First-principles data

| Formula | Case | Theory | Remark | Shortest bond length O-O [Å] | Longest bond length O-O [Å] | Height above the adsorbate-free surface's top heavy atom [Å] |
|---|---|---|---|---|---|---|
| α-cristobalite SiO2(101) with 4.9 single silanols per nm² | O atom (in C8H24N4O3Ta; bonded to 2 O) of the adsorbed product of the step O-Ta(NMe2)4* + O3 → O-Ta(NMe2)3(NMeCH2-OOOH)* (earlier: Ta(NMe2)5 binds at O-H and loses NMe2 as HNMe2), coverage 0.61 per nm² | r2SCAN+rVV10 | the product may have lower forms | 1.41 | 1.47 | 2.4 |
| (001) facet of monoclinic-phase HfO2, fluorinated to 7.6 bridging F per nm² | O atom (bonded to 2 O) of intact adsorbed O3, coverage 0.95 × 10¹⁴ cm⁻² | r2SCAN+rVV10 | one of several forms of this termination; the surface is metastable, as it has a lower form | 1.25 | 1.28 | 1.8 |